Simulation summary

HSE06@PBE predicts that RbAu3S2 (C2/m) has a calculated bandgap of 2.09 eV.